{"compound": "HfSe", "space_group": "Pnma", "method": "r2SCAN+rVV10", "mean atomic volume [Å³/atom]": 19.6}
{"compound": "Be3ScN3", "space_group": "P63/mmc", "method": "DFT-r2SCAN", "mean atomic volume [Å³/atom]": 8.1}
{"compound": "Pb9Ti5O28", "space_group": "P-1", "method": "r2SCAN+U+rVV10", "mean atomic volume [Å³/atom]": 12.3}
{"compound": "LiNb3V8In4", "space_group": "Pm-3m", "method": "DFT-r2SCAN", "mean atomic volume [Å³/atom]": 17.0}
{"compound": "Sc9Ti13N26", "space_group": "C2/m", "method": "DFT-r2SCAN", "mean atomic volume [Å³/atom]": 10.9}
{"compound": "Sr4SnO5", "space_group": "P21/c", "method": "DFT-r2SCAN", "mean atomic volume [Å³/atom]": 18.1}
{"compound": "MgAl2SbAsSe4", "space_group": "P3m1", "method": "r2SCAN+rVV10", "mean atomic volume [Å³/atom]": 25.5}
{"compound": "MnNbN", "space_group": "P4/nmm", "method": "DFT-r2SCAN", "mean atomic volume [Å³/atom]": 11.7}
{"compound": "Hf4Zr3N", "space_group": "P1", "method": "DFT-r2SCAN", "mean atomic volume [Å³/atom]": 20.2}
{"compound": "Ba2BiCoO5", "space_group": "P21", "method": "r2SCAN+U", "mean atomic volume [Å³/atom]": 16.9}
{"compound": "AlCrO4F", "space_group": "Pnna", "method": "r2SCAN+rVV10", "mean atomic volume [Å³/atom]": 15.0}
{"compound": "CoRu3", "space_group": "R-3m", "method": "DFT-r2SCAN", "mean atomic volume [Å³/atom]": 13.0}
{"compound": "GeSe3", "space_group": "Cmce", "method": "r2SCAN+rVV10", "mean atomic volume [Å³/atom]": 28.5}
{"compound": "Sc2Be3SiC4", "space_group": "P-3m1", "method": "DFT-r2SCAN", "mean atomic volume [Å³/atom]": 9.4}
{"compound": "RbAgFeF6", "space_group": "P-421m", "method": "r2SCAN+U", "mean atomic volume [Å³/atom]": 16.3}
{"compound": "FeTi(BO3)2", "space_group": "R-3", "method": "r2SCAN+U", "mean atomic volume [Å³/atom]": 9.3}